Within r²SCAN+rVV10, a substrate-free ZrO$_2$ film with a thickness of 7 cation layers, cut parallel to the (110) plane of the polar Pca21 crystal (polar axis c, bare) (remark: the same calculation in HSE06 missed its lab check; the k-mesh can miss a band edge) is found to have an ionisation potential from the bulk valence band maximum at the higher-vacuum-level face of 6.25 eV and a bulk-based ionization potential (IP) of the surface with lower E$_{vac}$ of 6.11 eV.